DFT results

compound	space group	functional	minimum optical phonon frequency ω_min at the Γ point (imaginary modes negative) [cm^-1]
AuLaSn	P6_3mc, No. 186	DFT-r2SCAN	50.36